Computed values

wurtzite AlN with La on 8.33% of the cation sites, with the dopants filling whole columns along c, stress-free, Al44La4N48 cell; r²SCAN (remark: the same calculation in HSE06 missed its lab check); theoretical bandgap (counting any defect levels) 3.78 eV
planar-constrained hexagonal h-Al₀.₈₃Sc₀.₁₇N with 16.7% of the cations replaced by In, cell and ions relaxed to zero stress, single Al₃₂Sc₈In₈N₄₈ SQS cell; r²SCAN+rVV10 (remark: the same calculation in HSE06 missed its lab check); theoretical bandgap (counting any defect levels) 2.48 eV
parallel heterobilayer of SnS₂ on ZrS₂ with AbC BcA stacking, atomic planes listed from the bottom, A/B/C for anions, layers strained to share one in-plane unit cell; HSE06 on r²SCAN+rVV10 geometries (remark: not checked against measurements); theoretical bandgap 1.92 eV
polar orthorhombic (Pca21) Hf0.5Zr0.5O2 with Ga on 6.25% of the cation sites and compensating vacancies on 1.56% of the O sites, (001) film at -2% biaxial strain, one quasi-random Hf15Zr15Ga2O63 cell, lowest unconstrained path found for polarization reversal in 32 formula units; HSE06 on r²SCAN+rVV10 geometries; theoretical bandgap (at the transition state) 5.17 eV